{"compound": "ErZrCo2", "space_group": "Fm-3m", "method": "HSE06", "N(E) within ~0.2 eV of EF [states/eV per atom]": 0.358, "spin polarization near EF [%]": 35.40, "largest atomic spin magnetic moment [Bohr magnetons]": 2.751}
{"compound": "Hf6Ga2C", "space_group": "P4/mmm", "system": "on the lattice of Ti6Ga2C", "method": "AM05", "N(E) within ~0.2 eV of EF [states/eV per atom]": 0.603}
{"compound": "TcF6", "space_group": "P-31m", "method": "EV93", "N(E) within ~0.2 eV of EF [states/eV per atom]": 1.693}
{"compound": "Hg7In", "space_group": "Fm-3m", "method": "optB88-vdW", "N(E) within ~0.2 eV of EF [states/eV per atom]": 0.203}
{"compound": "ThCr2Si2-type BaRh2As2", "system": "+2% uniaxial strain along [001]", "method": "r²SCAN", "N(E) within ~0.2 eV of EF [states/eV per atom]": 0.630, "strain energy [meV atom⁻¹]": 1.595, "uniaxial tensile stress (negative in compression) [GPa]": 1.465}
{"compound": "WSn2S6", "space_group": "C2/m", "system": "-1% uniaxial strain along [010]", "method": "rev-vdW-DF2", "N(E) within ~0.2 eV of EF [states/eV per atom]": 0.544, "strain energy [meV atom⁻¹]": 0.858, "uniaxial tensile stress (negative in compression) [GPa]": -1.009}
{"compound": "Pt3Au2Ga2", "space_group": "R-3m", "method": "PBEsol", "N(E) within ~0.2 eV of EF [states/eV per atom]": 0.412, "modulus of rigidity (Hill average) [GPa]": 28.11, "E_VRH [GPa]": 79.95, "VRH Poisson's ratio": 0.422, "polycrystalline longitudinal sound velocity [km s⁻¹]": 3.568, "vt (polycrystal) [km s⁻¹]": 1.310}
{"compound": "CaRh3Ga2", "space_group": "P6/mmm", "method": "HSE06", "N(E) within ~0.2 eV of EF [states/eV per atom]": 0.338, "modulus of rigidity (Hill average) [GPa]": 63.73, "E_VRH [GPa]": 165.5, "elastic stiffness coefficient c11 [GPa]": 198.0, "elastic stiffness coefficient c12 [GPa]": 69.30, "elastic stiffness coefficient c13 [GPa]": 121.3}
{"compound": "ordered HfS1.5Te0.5", "space_group": "P3m1", "method": "HSE06+D3(BJ)", "N(E) within ~0.2 eV of EF [states/eV per atom]": 0.160}
{"compound": "Mg6Rh2Pt", "space_group": "P-3m1", "system": "+2% biaxial strain in the (0001) plane", "method": "MS0", "N(E) within ~0.2 eV of EF [states/eV per atom]": 0.268, "strain energy [meV atom⁻¹]": 8.154, "average in-plane stress (σxx + σyy)/2 (tensile > 0) [GPa]": 3.922}
{"compound": "YInCu2O2Se2", "space_group": "P4mm", "method": "r²SCAN", "N(E) within ~0.2 eV of EF [states/eV per atom]": 0.187}
{"compound": "Cu2HgGeSeTe3", "space_group": "Cm", "method": "N12", "N(E) within ~0.2 eV of EF [states/eV per atom]": 0.068}
{"compound": "ScRh4In3", "space_group": "R-3m", "method": "HSEsol", "remark": "doubtful: the average over energy may be far from the value at the Fermi level itself, and can even change the other way", "N(E) within ~0.2 eV of EF [states/eV per atom]": 0.273}
{"compound": "Mg2Pt4B", "space_group": "Cmmm", "system": "-3% biaxial strain in the (001) plane, other dimensions held", "method": "PBEsol", "N(E) within ~0.2 eV of EF [states/eV per atom]": 0.289, "strain energy [meV atom⁻¹]": 40.60, "average in-plane stress (σxx + σyy)/2 (tensile > 0) [GPa]": -15.99}
{"compound": "Fe5Al3", "space_group": "Im-3m", "system": "+1% biaxial strain in the (001) plane", "method": "HSEsol", "N(E) within ~0.2 eV of EF [states/eV per atom]": 0.242, "spin polarization near EF [%]": -3.58, "largest atomic spin magnetic moment [Bohr magnetons]": 3.007}
{"compound": "MnCoC2", "space_group": "Pm", "method": "optPBE-vdW", "N(E) within ~0.2 eV of EF [states/eV per atom]": 0.668, "Fermi velocity averaged over the Fermi surface [10⁵ m/s]": 2.507, "spin polarization near EF [%]": 32.01, "largest atomic spin magnetic moment [Bohr magnetons]": 2.084}